DFT results

Task: estimate the PBEsol result for Sc2Ir3Si4 [Cmce].
Answer: net magnetization 0.0 μ_B/atom

Task: estimate the r²SCAN+rVV10 result for Bi2P4O13 [C2/c].
Answer: calculated E_gap 5.4 eV